Computed values

With binary-encounter-Bethe (BEB) theory on G0W0 levels//ωB97X-D3(BJ), we obtain for gaseous PO2F (name: fluorodioxophosphorus) (remark: not checked against measurements) a total EI cross section (200 eV) of 5.60 Å², a total EI cross section (500 eV) of 3.58 Å² and a total EI cross section (1000 eV) of 2.25 Å².
Calculations on gaseous NbF3Cl2 (name: dichlorotrifluoroniobium) with binary-encounter-Bethe (BEB) theory on G0W0 levels//ωB97X-D3(BJ) (remark: not checked against measurements) yield a total EI cross section (200 eV) of 11.4 Å², a total EI cross section (500 eV) of 7.11 Å² and a total EI cross section (1000 eV) of 4.42 Å².